Calculated properties

Formula, Symmetry, System, Functional, Remark, Result
corundum (aluminium oxide), -, "germanium–calcium defect pair (Ge_Al–Ca_Al), charge 0, atom: Ge with 6 O at 1.89 to 1.92 Å, part of the defect", DFT-r2SCAN, -, ground-state q_Bader(Ge) 2.52 e
monoclinic zirconium oxide, P2_1/c, "tantalum–scandium defect pair (Ta_Zr–Sc_Zr), most favourable atomic arrangement for each defect charge", DD-r2SCAN, its two charges lie on unlike sites or axes; not checked against measurements, "(1+/0) defect level above the top of the valence band 0.84 eV; d(ET − EV)/dp, +1/0 level 9 meV/GPa; pressure coefficient of the (+1/0) transition level relative to the conduction band, as depth below the CBM -7 meV/GPa"
amorphous In-Zn oxide (In:Zn = 5:1), -, "In atom (bonded to 5 O; 3.94 Å from the defect) at an O vacancy (charge +2; the missing O was bonded to 4 In; nearest metals In at 1.8 Å, In at 2.4 Å, In at 2.9 Å, In at 3.0 Å and Zn at 3.2 Å)", DFT-r2SCAN, "such values missed their lab check, which had only other elements; a learned potential made the glass", ¹¹⁵In NMR quadrupolar coupling parameter C_Q -273 MHz; EFG asymmetry parameter η 0.61
unsupported 6-cation-layer HfO2 (100) slab cleaved from the monoclinic P21/c phase, -, "2 N substituted for 3 O, 1× per 27 Å² surface cell on each side", r2SCAN+rVV10, the same calculation in HSE06 missed its lab check; the k-mesh can miss a band edge, ionization energy (IE) from the bulk VBM to the mean vacuum level of the two faces 5.96 eV
pre-reaction complex of the gas-phase protolysis Sn(CH3O)(CH3)3 + CH3OH → Sn(CH3O)2(CH3)2 + CH4, -, singlet spin state, PW6B95-D3(BJ)//ωB97X-D3(BJ), not checked against measurements, relative enthalpy at 298 K (vs. separated reactants) -31.2 kJ/mol
Ag diffusion along the Σ17 (410)[001] symmetric tilt grain boundary in fcc Cu, -, -, RPBE, the same calculation in r2SCAN missed its lab check; may depend on the cell's width, "Arrhenius activation energy for diffusion along [001], including any point-defect formation term 1.22 eV; activation energy in the easiest direction minus the bulk value -0.34 eV; lowest grain-boundary diffusion activation energy relative to bulk, including the segregation energy -1.07 eV"
amorphous 2:3:1 indium-gallium-zinc oxide, -, "O atom (bonded to 2 In, 1 Ga and 1 Zn; 3.54 Å from the defect) at interstitial H (charge +1; as a hydroxyl; nearest metals Ga at 2.3 Å, Zn at 2.5 Å, In at 2.6 Å, Ga at 3.0 Å and In at 3.2 Å)", HSE06 on r2SCAN geometries, such values missed their lab check; a learned potential made the glass, NQCC C_Q for ¹⁷O -2.37 MHz
"1T-HfS2 monolayer, free-standing, with adjacent upper-face and lower-face S vacancies at minimum separation and one Cd atom", -, "adatom binding site, substrate supercell of 46 atoms", r2SCAN+rVV10, the spin state depends on the k-mesh, HOMO energy relative to the vacuum level on the atom's side -4.78 eV; energy of the lowest unoccupied state referenced to the atom-side vacuum level -4.63 eV
the gas-phase dissociative ionization e⁻ + CoH(iPr-amd) → Co(iPr-amd) + H⁺ + 2 e⁻, -, "iPr-amd: N,N'-diisopropylacetamidinato", r2SCAN-D4//ωB97X-D3(BJ), not checked against measurements, minimum energy thermochemically required for the reaction at 0 K 16.64 eV
ZrO2 in the polar orthorhombic Pca2_1 structure with Se substituted on 1.56% of the anion sites, -, "stress-free Zr32O63Se supercell, uniform polarization switching with interchange of the polar and nonpolar layers", DFT-PBEsol, the same calculation in r2SCAN+rVV10 missed its lab check; real films switch at far lower fields, "intrinsic coercive field from the maximum slope of the switching path, forward 10.7 MV/cm; theoretical intrinsic coercivity from the steepest slope of the polarization-reversal path, backward 7.6 MV/cm"
acac/Ni2Al3(10-11) (Al-terminated), -, "1.21 nm² cell, acac: acetylacetonate", r2SCAN+rVV10//rev-vdW-DF2, not checked against measurements, "average formation energy ΔE_form per adsorbed species at 0.8 adsorbates/nm², with gaseous CH4, H2O and H2 as references 2.57 eV; average formation energy ΔE_form per adsorbed species at 1.7 adsorbates/nm², with gaseous CH4, H2O and H2 as references 2.57 eV; average formation energy ΔE_form per adsorbed species at 2.5 adsorbates/nm², with gaseous CH4, H2O and H2 as references 2.67 eV; average formation energy ΔE_form per adsorbed species at 3.3 adsorbates/nm², with gaseous CH4, H2O and H2 as references 3.09 eV"
gallium mononitride (GaN), -, "phosphorus–magnesium defect pair (P_N–Mg_Ga), charge 0, spin 1/2, about C3v symmetry, nucleus: Ga with 4 N at 1.91 to 1.96 Å, 3.74 Å from the atom with the most spin, mean of 6 alike", DFT-HSE06, -, ⁶⁹Ga nuclear quadrupole coupling eQV_zz/h -11.1 MHz; EFG asymmetry parameter η 0.63; site spin magnetisation (Voronoi-cell integration) -0.001 electrons; p contribution to the site's PAW-sphere spin magnetisation -0.001 electrons